Q: What does LDA+U give for Sr2MoWO6 (P-1) (remark: doubtful: it includes the strain energy of another functional's geometry)?
A: The ΔE$_{mix}$ vs. C2/m SrMoO$_3$ and C2/m SrWO$_3$ is -11.41 meV/atom.